First-principles data

orthorhombic FeAl₆ in #63, As_Fe, substitution level 1/4 by PBEsol+DMFT => largest paramagnetic-state d-shell local moment at long times 0.181 μ_B, highest instantaneous on-site magnetic moment of the d electrons 1.651 μ_B
Hf2MnCo3 in R-3m, neutral Hf vacancy, 24-atom cell by PBEsol+DMFT => largest paramagnetic-state d-shell local moment at long times 2.115 μ_B, highest instantaneous on-site magnetic moment of the d electrons 2.749 μ_B
tetragonal potassium manganese chloride in #140 by PBEsol+DMFT => largest paramagnetic-state d-shell local moment at long times 4.836 μ_B, highest instantaneous on-site magnetic moment of the d electrons 4.852 μ_B
CuAu-type NiPt, W_Pt, substitution level 1/16 by PBEsol+DMFT => largest paramagnetic-state d-shell local moment at long times 0.300 μ_B, highest instantaneous on-site magnetic moment of the d electrons 1.064 μ_B